Simulation summary

compound, symmetry, theory, 5p orbital population per Cs atom (occupied states), VBM-referenced center of mass of the occupied Cs 5p partial DOS [eV], 6d orbital population per Np atom (occupied states), 5f orbital population per Np atom (occupied states), VBM-referenced center of mass of the occupied Np 5f partial DOS [eV], 5p orbital population per I atom (occupied states)
Cs2NpI5Br, I4mm, r²SCAN+U, 6.0, -7.48, 2.3, 3.9, -1.29, 5.4